Simulation summary

crystal; system; functional; remark; favored charge state at EF = EV of orthorhombic Hf0.5Zr0.5O2 [e]; stable charge state with the Fermi level at the CBM of orthorhombic Hf0.5Zr0.5O2 [e]
O vacancy with added 2 F near the interface of orthorhombic Hf0.5Zr0.5O2(100) on amorphous SiO2; in orthorhombic Hf0.5Zr0.5O2, 0.3 Å from interface 1; HSE06 hybrid DFT; "one site in one model; shallow levels aren't counted; the defect moves or rebonds away from this site"; 2; 0.00